Simulation summary

Task: estimate the DFT-LDA result for Cs2KCoH6 (space group Fm-3m).
Answer: calculated band gap E_g 1.60 eV